| formula | space group | system | theory | remark | computed energy gap [eV] |
|---|---|---|---|---|---|
| Ba3W2O9 | No. 166 | external pressure of 3 GPa | HSE | - | 4.2 |
| TiMoCN | R3m | - | MS-PBEl | - | 0.0 |
| CsMnBr3 | No. 194 | +2% equibiaxial strain in (0001) | r²SCAN | not the ground state | 2.3 |
| Mg6STe5 | No. 156 | - | HSE | - | 2.8 |